O-site Cl dopant in a-In2O3, former O site (4 × In, originally 2.05, 2.11, 2.20, 2.23 Å), EF at CB edge, vs. 1/2 Cl2 and 1/2 O2
functional: HISS
remark: a learned potential made the glass; not checked against measurements; one site in one model; the ion has left its site, so it's more like an interstitial near a neutral vacancy
energy required to form the defect in charge state -1: 3.90 eV

Mo [Im-3m], Rh migration by the vacancy mechanism, on Mo's site, paired with a vacancy of Mo
functional: RPBE on r2SCAN geometries
remark: the same calculation in r2SCAN missed its lab check on differences between solutes
Q with thermal equilibrium vacancies: 3.46 eV
Ea for diffusion at constant cv: 0.67 eV